{"formula": "AlCa₂MnSe₅", "sg": "Cmc2₁", "case": "at a temperature of 300 K", "xc": "DFT (r2SCAN)", "50% thermal conductivity accumulation frequency at 100 nm grain size [1/cm]": 54, "90% thermal conductivity accumulation frequency at 100 nm grain size [1/cm]": 140}
{"formula": "WSi2O6", "sg": "C2/c", "xc": "r2SCAN+U", "dν/dP of the highest-wavenumber mode [cm-1/GPa]": 5.6, "Gruneisen parameter of the highest phonon mode": 0.55, "lowest Grüneisen parameter among modes from 50 cm-1 upward": -5.5, "modulus of volume elasticity [GPa]": 111}
{"formula": "Ca₅Se₆Sr", "sg": "C2/m", "xc": "r2SCAN+rVV10", "root-mean-square displacement of Sr along one axis at 0 K [Å]": 0.042, "root-mean-square displacement of Ca along one axis at 0 K [Å]": 0.052, "root-mean-square displacement of Se along one axis at 0 K [Å]": 0.043}
{"formula": "InSbTe₂", "sg": "R3m", "xc": "r2SCAN+rVV10", "shortest Sb–Te bond length [Å]": 3.05, "shortest In–Te bond length [Å]": 3.19}